Calculated properties

## TlAgMnBr₄ (No. 11)
r2SCAN+U+rVV10 shifted to the HSE06 gap results
onset of direct absorption at 1 per μm: 4.18 eV
calculated onset above band gap: 0.32 eV
onset of direct absorption at 10 per μm: 4.58 eV
direct absorption at 589 nm: 0.00 per μm
efficiency of an ideal solar cell 0.5 μm thick by direct absorption: 0.0 %

## CH3N4NaO2 (P21/c)
r2SCAN+rVV10 shifted to the HSE06 gap results
onset of direct absorption at 1 per μm: 5.29 eV
calculated onset above band gap: 0.00 eV
onset of direct absorption at 10 per μm: 5.36 eV
direct absorption at 589 nm: 0.00 per μm
efficiency of an ideal solar cell 0.5 μm thick by direct absorption: 0.0 %

## C₁₀H₂₂O₂Sn (No. 2)
r2SCAN+rVV10 shifted to the HSE06 gap results
onset of direct absorption at 1 per μm: 4.74 eV
calculated onset above band gap: 0.33 eV
onset of direct absorption at 10 per μm: 4.78 eV
direct absorption at 589 nm: 0.00 per μm
efficiency of an ideal solar cell 0.5 μm thick by direct absorption: 0.0 %

## FrZnCmSe₃ (No. 63)
r2SCAN+rVV10 shifted to the HSE06 gap results
onset of direct absorption at 1 per μm: 3.13 eV
calculated onset above band gap: 0.17 eV
onset of direct absorption at 10 per μm: 3.46 eV
direct absorption at 589 nm: 0.00 per μm
efficiency of an ideal solar cell 0.5 μm thick by direct absorption: 3.5 %

## dicesium neptunyl tetrachloride (Cs₂NpO₂Cl₄) (No. 12)
r2SCAN+rVV10 shifted to the HSE06 gap results
onset of direct absorption at 1 per μm: 4.55 eV
calculated onset above band gap: 1.12 eV
onset of direct absorption at 10 per μm: 4.64 eV
direct absorption at 589 nm: 0.00 per μm
efficiency of an ideal solar cell 0.5 μm thick by direct absorption: 0.0 %

## GdLuO₃ (No. 62)
r2SCAN shifted to the HSE06 gap results
onset of direct absorption at 1 per μm: 6.14 eV
calculated onset above band gap: 0.05 eV
onset of direct absorption at 10 per μm: 6.29 eV
direct absorption at 589 nm: 0.00 per μm
efficiency of an ideal solar cell 0.5 μm thick by direct absorption: 0.0 %

## C₄H₆CaN₆O₈P₂ (No. 14)
r2SCAN+rVV10 shifted to the HSE06 gap results
onset of direct absorption at 1 per μm: 6.62 eV
calculated onset above band gap: 0.02 eV
onset of direct absorption at 10 per μm: 6.69 eV
direct absorption at 589 nm: 0.00 per μm
efficiency of an ideal solar cell 0.5 μm thick by direct absorption: 0.0 %

## BaZnSi₃O₈ (No. 2)
r2SCAN shifted to the HSE06 gap results
onset of direct absorption at 1 per μm: 6.33 eV
calculated onset above band gap: 0.30 eV
onset of direct absorption at 10 per μm: 7.84 eV
direct absorption at 589 nm: 0.00 per μm
efficiency of an ideal solar cell 0.5 μm thick by direct absorption: 0.0 %